Calculated properties

cubic hafnium oxide [Pa-3], on the lattice of PtO2 by r2SCAN → mean nearest-neighbour distance 2.009 Å, average nearest-neighbor distance at the 6-coordinate Hf site 2.009 Å
trigonal SnPbGe₂Te₆ [P312], +1% biaxial strain in the (0001) plane, other dimensions held by r2SCAN+rVV10 → mean nearest-neighbour distance 2.666 Å, minimum first-shell coordination distance d_min of Te 2.589 Å, longest Te bond length in the first coordination shell 2.589 Å
hexagonal ordered MoAs₀.₄P₀.₆ [P-6m2], on the lattice of Ta5As2P3 by r2SCAN → mean nearest-neighbour distance 2.543 Å, average nearest-neighbor distance at the 6-coordinate Mo site 2.567 Å
trigonal HfZr₂S₂Se₄ [P3m1], +1.5% biaxial strain in the (0001) plane, other dimensions held by r2SCAN+D3(BJ) → mean nearest-neighbour distance 2.638 Å, minimum first-shell coordination distance d_min of Hf 2.564 Å, longest Hf bond length in the first coordination shell 2.691 Å
InGa3N4 [R3m], +1.5% shear strain between [1-100] and [11-20] by HSE06 → mean nearest-neighbour distance 1.959 Å, minimum first-shell coordination distance d_min of In 2.077 Å, longest In bond length in the first coordination shell 2.162 Å
monoclinic NiPtAg₂O₄ [P2/m], +3% uniaxial strain along [010], other dimensions held by HSE06 → mean nearest-neighbour distance 2.013 Å, minimum first-shell coordination distance d_min of Ni 1.916 Å, longest Ni bond length in the first coordination shell 1.916 Å
orthorhombic ordered Sn₀.₄Si₀.₁Ge₀.₅ [Imm2], -3% biaxial strain in the (010) plane, other dimensions held by r2SCAN → mean nearest-neighbour distance 2.509 Å, minimum first-shell coordination distance d_min of Si 2.417 Å, longest Si bond length in the first coordination shell 2.442 Å
orthorhombic ordered Sn₀.₅Ge₀.₂₅Si₀.₂₅ [Pmm2], -2.25% uniaxial strain along [010], other dimensions held by r2SCAN → mean nearest-neighbour distance 2.539 Å, minimum first-shell coordination distance d_min of Sn 2.580 Å, longest Sn bond length in the first coordination shell 2.761 Å
rhombohedral Rb₃WO₃F₃ [R3], +3% shear strain between [1-100] and [11-20] by r2SCAN → mean nearest-neighbour distance 2.172 Å, minimum first-shell coordination distance d_min of F 2.084 Å, longest F bond length in the first coordination shell 2.096 Å
tetragonal AgLa₂Y [I-4m2], on the lattice of MgLa2Y by r2SCAN → mean nearest-neighbour distance 3.556 Å, average nearest-neighbor distance at the 12-coordinate Ag site 3.584 Å
tetragonal Cu₃Al [I4/mmm], on the lattice of Co3Al by PBEsol → mean nearest-neighbour distance 2.424 Å, average nearest-neighbor distance at the 8-coordinate Cu site 2.424 Å
trigonal Rb₂La₂SSe₃ [P3m1], on the lattice of Cs2La2SSe3 by r2SCAN → mean nearest-neighbour distance 3.168 Å, average nearest-neighbor distance at the 6-coordinate Rb site 3.598 Å
tetragonal Sc₂MoAl₅ [I4mm], on the lattice of Sc2MoGa5 by r2SCAN → mean nearest-neighbour distance 2.677 Å, average distance from the Al site to the atoms in its nearest-neighbour shell 2.815 Å
SnCl2 [P212121], on the lattice of GeCl2 by rVV10 → mean nearest-neighbour distance 2.742 Å, average nearest-neighbor distance at the 6-coordinate Sn site 2.828 Å
tetragonal dimanganese phosphide [P4/nmm], on the lattice of Mn2As by r2SCAN → mean nearest-neighbour distance 2.561 Å, average nearest-neighbor distance at the 9-coordinate P site 2.638 Å
tetragonal CsKIn₂Pb₂ [P4mm], +3.38% shear strain between [100] and [001] by r2SCAN → mean nearest-neighbour distance 3.305 Å, minimum first-shell coordination distance d_min of In 3.090 Å, longest In bond length in the first coordination shell 3.144 Å
rhombohedral ScAlPAs [R3m], +1% biaxial strain in the (11-20) plane, other dimensions held by r2SCAN → mean nearest-neighbour distance 2.488 Å, minimum first-shell coordination distance d_min of P 2.392 Å, longest P bond length in the first coordination shell 2.597 Å
monoclinic ordered Sn₀.₂Si₀.₈ [C2/m], on the lattice of GeSi4 by r2SCAN → mean nearest-neighbour distance 2.321 Å, average nearest-neighbor distance at the 4-coordinate Sn site 2.499 Å
cubic Ti₂CoPb [F-43m], on the lattice of Ti2CoAl by PBEsol → mean nearest-neighbour distance 2.625 Å, average nearest-neighbor distance at the 8-coordinate Pb site 2.625 Å
CdHfN2 [R-3m], on the lattice of ZnHfN2 by r2SCAN → mean nearest-neighbour distance 1.982 Å, average nearest-neighbor distance at the 2-coordinate Cd site 1.929 Å
tetragonal tantalum phosphide [I4₁md], +1.6% biaxial strain in the (001) plane, other dimensions held by r2SCAN → mean nearest-neighbour distance 2.546 Å, minimum first-shell coordination distance d_min of P 2.546 Å, longest P bond length in the first coordination shell 2.567 Å
cubic ordered In₀.₇₅Al₀.₂₅As [P-43m], on the lattice of In3AlSb4 by r2SCAN → mean nearest-neighbour distance 2.740 Å, average nearest-neighbor distance at the 4-coordinate As site 2.797 Å
rhombohedral Pt₃Au₂ [R-3m], +4.5% shear strain between [11-20] and [0001] by r2SCAN → mean nearest-neighbour distance 2.792 Å, minimum first-shell coordination distance d_min of Pt 2.763 Å, longest Pt bond length in the first coordination shell 2.936 Å
trigonal MgHg₅Se₄Te₂ [P3m1], +2% biaxial strain in the (0001) plane, other dimensions held by r2SCAN → mean nearest-neighbour distance 2.732 Å, minimum first-shell coordination distance d_min of Te 2.822 Å, longest Te bond length in the first coordination shell 2.886 Å
orthorhombic aluminum monoxide [Imm2], on the lattice of GaO by PBEsol → mean nearest-neighbour distance 1.834 Å, average nearest-neighbor distance at the 3-coordinate Al site 1.850 Å
BaGe2 [I41/amd], on the lattice of BaSi2 by r2SCAN → mean nearest-neighbour distance 2.697 Å, average nearest-neighbor distance at the 3-coordinate Ge site 2.534 Å
rhombohedral Sn₂AsI [R-3m], on the lattice of Pb2AsI by r2SCAN → mean nearest-neighbour distance 3.105 Å, average nearest-neighbor distance at the 3-coordinate Sn site 2.967 Å
monoclinic HfSn₂S₄Se₂ [Cm], +2.4% biaxial strain in the (001) plane, other dimensions held by r2SCAN+D3(BJ) → mean nearest-neighbour distance 2.589 Å, minimum first-shell coordination distance d_min of S 2.531 Å, longest S bond length in the first coordination shell 2.729 Å
rhombohedral Al₃B₂NP₄ [R3m], on the lattice of Ga3B2NP4 by r2SCAN → mean nearest-neighbour distance 2.016 Å, average distance from the Al site to the atoms in its nearest-neighbour shell 2.148 Å
hexagonal CaRh₃Ga₂ [P6/mmm], on the lattice of LaRh3Ga2 by r2SCAN → mean nearest-neighbour distance 2.630 Å, average nearest-neighbor distance at the 20-coordinate Ca site 3.399 Å
tetragonal magnesium selenide [P4₂/mnm], +1.12% shear strain between [001] and [110] by r2SCAN → mean nearest-neighbour distance 2.550 Å, minimum first-shell coordination distance d_min of Mg 2.549 Å, longest Mg bond length in the first coordination shell 2.590 Å
monoclinic Au₂ZnSiSe₂S₂ [C2], on the lattice of Ag2ZnSiSe2S2 by PBEsol → mean nearest-neighbour distance 2.295 Å